Task: estimate the PET-MAD-S 1.6 (machine-learned potential) result for the (001) surface of TlI3 [Pnma] (19.1 Å film).
Answer: surface energy 0.09 J/m2

Task: estimate the r2SCAN+rVV10 result for In substituting for Pb in Rb4PbBr6 [R-3c] (1 in 4).
Answer: total magnetization of the cell 1 μB and highest spin magnetic moment among all atomic sites 0.388 μB

Q: What does r2SCAN give for substitutional Y on the Au site in L12 Au3Cu (on 1 of 24 sublattice sites)?
A: The DOS near EF (about ±0.4 eV) is 0.308 states/eV per atom.

Q: What does PET-MAD-S 1.6 (machine-learned potential) give for tetragonal Sc3AuIn2 [P4/mmm, #123]?
A: The bulk modulus B0 is 68 GPa.

Q: What does r2SCAN give for substitutional Te on the In site in wurtzite InSb (12.5% Te substitution)?
A: The calculated highest occupied to lowest unoccupied eigenvalue gap is 0.000 eV.

Task: estimate the HSE06 result for the (100) surface of LaNiAs2 [P4/nmm] (9.9 Å film).
Answer: workfunction 3.83 eV

Task: estimate the PET-MAD-S 1.6 (machine-learned potential) result for orthorhombic Ba2SnBi2 [Cmc21, #36] (remark: without LO-TO splitting).
Answer: highest phonon wavenumber at q = 0 (without LO–TO splitting) 134 1/cm

Task: estimate the HSE06 result for substitutional Bi on the Se site in trigonal MgZn5S5Se [P3m1, #156] (on 1 of 4 sublattice sites) (remark: doubtful).
Answer: calculated widest band gap in the vicinity of the Fermi level 0.941 eV